Computed values

| Compound | Symmetry | System | Functional | Result |
|---|---|---|---|---|
| Hf3Ni2Si4 | C2/m | - | optB88-vdW | average DOS within approximately ±0.4 eV of the Fermi level 0.370 states/eV per atom |
| Hf3Ni4Si4 | Immm | neutral Hf vacancy (12-fold site), 33-atom cell | HSE06 | average DOS within approximately ±0.4 eV of the Fermi level 0.343 states/eV per atom |
| HfZrSeTe₃ | Cm, monoclinic | I replacing Te (site 2 of 3), 1 in 18 | mBEEF | average DOS within approximately ±0.4 eV of the Fermi level 0.263 states/eV per atom |
| D022 VPd₃ | - | Ta replacing vanadium, 1 in 8 | HSE06 | average DOS within approximately ±0.4 eV of the Fermi level 0.435 states/eV per atom; DOS spin polarization near EF 6.21 %; largest atomic spin magnetic moment 2.148 Bohr magnetons |
| Mg₂Pd₉In | P4/mmm, tetragonal | neutral In-on-Pd antisite (site 4 of 4), 24-atom cell | r2SCAN-L | average DOS within approximately ±0.4 eV of the Fermi level 0.674 states/eV per atom |
| Sc₆As₃Sb₂Bi | C2/m, monoclinic | - | LDA (VWN) | average DOS within approximately ±0.4 eV of the Fermi level 0.242 states/eV per atom |
| AuCuSi₂ | P2/m, monoclinic | neutral Si-on-Cu antisite, 32-atom cell | PBEsol | average DOS within approximately ±0.4 eV of the Fermi level 0.230 states/eV per atom |
| Ti₃TaWC₅ | R3m, rhombohedral | neutral Ti vacancy (site 2 of 3), 40-atom cell | PBEsol | average DOS within approximately ±0.4 eV of the Fermi level 0.300 states/eV per atom |